Relaxed structures from a DFT study of these cases:
- cleavage on the (111) plane of HfC (Fm-3m)
- the (111) surface of HfC (Fm-3m)

They can include metastable forms, forms that only their symmetry keeps from distorting, and reference structures, such as a clean host or a free molecule. Many lattices were held, and may come from another functional. Learned potentials proposed many of the starting structures, and made any amorphous part.

A slab (6 C and 6 Hf atoms), relaxed in r2SCAN with the first 4 atoms held:
12
Lattice="3.2815 0 0 1.6408 2.8419 0 0 0 27.2" pbc="T T F"
C 1.641 0.947 11.609
Hf 0 0 12.948
C 3.282 1.895 14.288
Hf 1.641 0.947 15.628
C 3.282 1.895 6.462
Hf 1.641 0.947 7.584
C 0 0 8.946
Hf 3.282 1.895 10.285
C 0 0 16.976
Hf 3.282 1.895 18.257
C 1.641 0.947 19.718
Hf 0 0 20.865

A slab (6 C and 6 Hf atoms), relaxed in r2SCAN with the first 4 atoms held:
12
Lattice="3.2815 0 0 1.6408 2.8419 0 0 0 27.2" pbc="T T F"
C 1.641 0.948 11.609
Hf 0 0 12.948
C 3.282 1.895 14.288
Hf 1.641 0.948 15.628
C 0 0 7.014
Hf 1.641 0.948 7.68
C 0 0 8.922
Hf 3.282 1.895 10.301
C 0 0 16.984
Hf 3.282 1.895 18.262
C 1.641 0.948 19.727
Hf 0 0 20.875

A slab (6 C and 6 Hf atoms, net moment 1.6 μB), relaxed in r2SCAN with the first 4 atoms held:
12
Lattice="3.2815 0 0 1.6408 2.8419 0 0 0 27.2" pbc="T T F"
C 1.641 0.947 11.609
Hf 0 0 12.948
C 3.282 1.895 14.288
Hf 1.641 0.947 15.628
C 0 0 7.008
Hf 1.641 0.947 7.678
C 0 0 8.923
Hf 3.282 1.895 10.3
C 0 0 16.984
Hf 3.282 1.895 18.26
C 1.641 0.947 19.713
Hf 0 0 20.865

A slab (24 C and 24 Hf atoms, net moment 6.4 μB), relaxed in r2SCAN with the first 16 atoms held:
48
Lattice="6.563 0 0 3.2815 5.6838 0 0 0 27.2" pbc="T T F"
C 1.641 0.948 11.609
C 4.923 0.948 11.609
C 3.282 3.789 11.609
C 6.563 3.789 11.609
Hf 0 0 12.948
Hf 3.282 0 12.948
Hf 1.641 2.842 12.948
Hf 4.923 2.842 12.948
C 3.282 1.895 14.288
C 6.563 1.895 14.288
C 4.923 4.737 14.288
C 8.204 4.737 14.288
Hf 1.641 0.948 15.628
Hf 4.923 0.948 15.628
Hf 3.282 3.789 15.628
Hf 6.563 3.789 15.628
C 0 0 7.011
C 3.282 0 7.011
C 1.641 2.842 7.011
C 4.923 2.842 7.011
Hf 1.641 0.948 7.679
Hf 4.923 0.948 7.679
Hf 3.282 3.789 7.679
Hf 6.563 3.789 7.679
C 0 0 8.922
C 3.282 0 8.922
C 1.641 2.842 8.922
C 4.923 2.842 8.922
Hf 3.282 1.895 10.3
Hf 6.563 1.895 10.3
Hf 4.923 4.737 10.3
Hf 8.204 4.737 10.3
C 0 0 16.985
C 3.282 0 16.985
C 1.641 2.842 16.985
C 4.923 2.842 16.985
Hf 3.282 1.895 18.262
Hf 6.563 1.895 18.262
Hf 4.923 4.737 18.262
Hf 8.204 4.737 18.262
C 1.641 0.948 19.714
C 4.923 0.948 19.714
C 3.282 3.789 19.714
C 6.563 3.789 19.714
Hf 0 0 20.866
Hf 3.282 0 20.866
Hf 1.641 2.842 20.866
Hf 4.923 2.842 20.866

A slab (24 C and 24 Hf atoms), relaxed in r2SCAN with the first 16 atoms held:
48
Lattice="6.563 0 0 3.2815 5.6838 0 0 0 29.9" pbc="T T F"
Hf 0 0 12.948
Hf 3.281 0 12.948
Hf 1.641 2.842 12.948
Hf 4.922 2.842 12.948
C 3.281 1.894 14.288
C 6.563 1.894 14.288
C 4.922 4.736 14.288
C 8.204 4.736 14.288
Hf 1.641 0.947 15.628
Hf 4.922 0.947 15.628
Hf 3.281 3.789 15.628
Hf 6.563 3.789 15.628
C 0 0 16.967
C 3.281 0 16.967
C 1.641 2.842 16.967
C 4.922 2.842 16.967
C 8.204 4.736 6.554
Hf 4.922 0.8 7.733
Hf 3.154 3.862 7.733
Hf 6.69 3.862 7.733
C 4.922 2.842 8.739
C 8.204 2.915 8.954
C 6.626 5.647 8.954
C 9.781 5.647 8.954
Hf 3.249 1.876 10.242
Hf 6.596 1.876 10.242
Hf 4.922 4.774 10.242
Hf 8.204 4.736 10.374
C 1.641 0.947 11.558
C 4.922 0.961 11.609
C 3.294 3.782 11.609
C 6.551 3.782 11.609
Hf 3.298 1.904 18.279
Hf 6.546 1.904 18.279
Hf 4.922 4.717 18.279
Hf 8.204 4.736 18.31
C 1.641 0.947 19.615
C 4.922 0.941 19.686
C 3.276 3.792 19.686
C 6.568 3.792 19.686
Hf 0.07 0.04 20.893
Hf 3.212 0.04 20.893
Hf 1.641 2.761 20.893
Hf 4.922 2.842 21.227
C 3.145 1.816 22.234
C 6.699 1.816 22.234
C 4.922 4.894 22.234
Hf 1.641 0.947 23.357

A slab (24 C and 24 Hf atoms), relaxed in r2SCAN with the first 12 atoms held:
48
Lattice="6.563 0 0 3.2815 5.6838 0 0 0 28.6" pbc="T T F"
C 3.282 1.895 12.948
C 6.563 1.895 12.948
C 4.922 4.736 12.948
C 8.204 4.736 12.948
Hf 1.641 0.947 14.288
Hf 4.922 0.947 14.288
Hf 3.282 3.789 14.288
Hf 6.563 3.789 14.288
C 0 0 15.628
C 3.282 0 15.628
C 1.641 2.842 15.628
C 4.922 2.842 15.628
Hf 1.726 0.996 6.462
Hf 4.837 0.996 6.461
Hf 3.281 3.69 6.462
C 0 0 7.459
C 3.282 0.08 7.569
C 1.71 2.802 7.569
C 4.852 2.801 7.569
Hf 6.563 1.922 8.975
Hf 4.946 4.722 8.976
Hf 8.18 4.722 8.975
Hf 3.281 1.894 9.068
C 6.563 3.789 10.224
C 1.629 0.94 10.266
C 4.933 0.941 10.267
C 3.282 3.802 10.265
Hf 0 0 11.622
Hf 4.924 2.842 11.651
Hf 8.202 2.843 11.652
Hf 6.563 5.68 11.65
Hf 3.288 1.902 16.924
Hf 6.55 1.882 16.908
Hf 4.916 4.737 16.913
Hf 8.218 4.743 16.924
C 1.633 0.957 18.337
C 4.948 0.952 18.349
C 6.562 3.778 18.297
C 3.267 3.785 18.377
Hf 8.122 2.808 19.497
Hf 6.564 5.678 19.494
Hf 4.949 2.903 19.574
Hf 3.355 5.681 19.685
C 5.091 4.709 20.899
C 6.662 2.018 21.048
C 4.714 0.286 21.524
C 5.638 1.221 21.457
Hf 6.717 4.182 21.961

A slab (24 C and 24 Hf atoms), relaxed in r2SCAN with the first 12 atoms held:
48
Lattice="6.563 0 0 3.2815 5.6838 0 0 0 28.6" pbc="T T F"
Hf 0 0 12.948
Hf 3.281 0 12.948
Hf 1.641 2.842 12.948
Hf 4.922 2.842 12.948
C 3.281 1.894 14.288
C 6.563 1.894 14.288
C 4.922 4.736 14.288
C 8.204 4.736 14.288
Hf 1.641 0.947 15.628
Hf 4.922 0.947 15.628
Hf 3.281 3.789 15.628
Hf 6.563 3.789 15.628
C 4.047 5.241 5.876
C 6.215 0.201 6.093
C 5.151 4.604 6.274
Hf 1.619 0.892 7.651
Hf 4.938 0.938 7.695
Hf 3.318 3.835 7.651
Hf 6.501 3.825 7.731
C 1.651 2.836 8.818
C 4.926 2.851 8.863
C 3.287 5.68 8.927
C 6.556 5.675 8.863
Hf 3.273 1.899 10.298
Hf 6.568 1.895 10.317
Hf 4.91 4.743 10.345
Hf 8.206 4.731 10.317
C 4.921 0.947 11.58
C 1.641 0.952 11.585
C 3.278 3.786 11.585
C 6.564 3.788 11.586
C -0.001 0 16.994
C 3.281 0 16.995
C 1.641 2.841 16.996
C 4.921 2.841 16.995
Hf 3.282 1.894 18.222
Hf 6.563 1.903 18.269
Hf 4.93 4.731 18.27
Hf 8.197 4.732 18.269
C 1.62 0.935 19.697
C 4.944 0.934 19.697
C 3.281 3.813 19.697
C 6.563 3.789 19.759
Hf 0 0 20.846
Hf 3.282 0.085 20.915
Hf 1.716 2.798 20.917
Hf 4.849 2.798 20.915
C 3.282 1.894 22.039

A slab (24 C and 24 Hf atoms, net moment 3.8 μB), relaxed in r2SCAN with the first 12 atoms held:
48
Lattice="6.563 0 0 3.2815 5.6838 0 0 0 28.6" pbc="T T F"
Hf 0 0 12.948
Hf 3.281 0 12.948
Hf 1.641 2.842 12.948
Hf 4.922 2.842 12.948
C 3.281 1.894 14.288
C 6.563 1.894 14.288
C 4.922 4.736 14.288
C 8.204 4.736 14.288
Hf 1.641 0.947 15.628
Hf 4.922 0.947 15.628
Hf 3.281 3.789 15.628
Hf 6.563 3.789 15.628
C 4.051 5.239 5.868
C 6.219 0.198 6.082
C 5.152 4.603 6.264
Hf 1.612 0.896 7.66
Hf 4.952 0.929 7.682
Hf 3.311 3.839 7.66
Hf 6.503 3.823 7.718
C 1.659 2.831 8.826
C 0 -0.001 8.929
C 4.924 2.852 8.861
C 6.554 5.677 8.861
Hf 3.275 1.898 10.291
Hf 6.567 1.894 10.315
Hf 4.911 4.742 10.338
Hf 8.206 4.733 10.315
C 4.923 0.947 11.582
C 1.641 0.951 11.589
C 3.278 3.786 11.589
C 6.563 3.789 11.587
C 3.282 0.003 16.999
C 1.644 2.84 17
C 4.919 2.84 16.999
C 3.282 5.683 16.989
Hf 3.282 1.894 18.228
Hf 6.563 1.905 18.278
Hf 4.933 4.73 18.278
Hf 8.194 4.73 18.278
C 1.617 0.933 19.703
C 4.946 0.933 19.704
C 3.282 3.816 19.703
C 6.563 3.789 19.738
Hf 3.282 5.683 20.843
Hf 3.282 0.087 20.931
Hf 1.717 2.797 20.931
Hf 4.847 2.797 20.931
C 3.282 1.894 22.049
